DFT results

Q: What does r²SCAN on PBEsol geometries give for randomly placed Mo atoms on Ti sites in TiSi2 (Fddd) (11.9 per 100 lattice sites, or 36% of the Ti sites)?
A: The rough share of the projected density of states at the Fermi level (on Ti) is 51 %, the rough share of the projected density of states at the Fermi level (on Si) is 14 % and the rough share of the projected density of states at the Fermi level (on Mo) is 34 %.

Q: What does r²SCAN on PBEsol geometries give for randomly placed Cl atoms on Co sites in CoSi2 (Fm-3m) (12.1 per 100 lattice sites, or 36% of the Co sites) (remark: the lattice partly rebuilt itself on relaxing; a cell changed shape, which a film might not allow; not fully relaxed)?
A: The rough share of the projected density of states at the Fermi level (on Co) is 62 %, the rough share of the projected density of states at the Fermi level (on Si) is 34 % and the rough share of the projected density of states at the Fermi level (on Cl) is 5 %.

Q: What does r²SCAN on PBEsol geometries give for amorphous Mo36Si24N40 (a-Mo36Si24N40) (melt-quenched) (remark: a learned potential made the glass)?
A: The rough share of the projected density of states at the Fermi level (on Mo) is 87 %, the rough share of the projected density of states at the Fermi level (on Si) is 4 % and the rough share of the projected density of states at the Fermi level (on N) is 9 %.